Calculated properties

According to r²SCAN+rVV10, a SbAsS3(102) slab (Pnma) (top layer a half-occupied layer of S, then Sb, from the bulk band edges) has a VBM depth below vacuum of 5.56 eV.